Computed values

At the r2SCAN level, an O atom (bonded to 2 Ga and 1 Zn; 3.96 Å from the defect) at interstitial H (charge -1; as a hydroxyl; nearest metals Zn at 2.4 Å, Ga at 2.4 Å, Ga at 2.9 Å, Ga at 3.1 Å and Ga at 3.6 Å) in amorphous Ga-Zn-O with Ga:Zn = 5:1 (remark: such values missed their lab check; a learned potential made the glass; metals trap two of the electrons, and in HSE06 such forms are almost never as stable as charge +1; includes a lasting rearrangement of the glass) shows a quadrupole coupling C_Q of ¹⁷O of 5.00 MHz and a field-gradient asymmetry η of 0.84.
At the harmonic transition-state theory on r2SCAN+rVV10//rev-vdW-DF2 level, the CH3NH* → CH3N* + H* step on the Si-terminated IrSi(011) slab (axes b < a < c) (remark: the same calculation in rev-vdW-DF2 missed its lab check on barriers) shows a log10 of the forward rate constant in s⁻¹ (200 °C) of -2.1, a log10 of the forward rate constant in s⁻¹ (300 °C) of 0.4, a log10 of the forward rate constant in s⁻¹ (400 °C) of 2.1 and a log10 of the backward rate constant in s⁻¹ (300 °C, per site at unit coverages) of 7.8.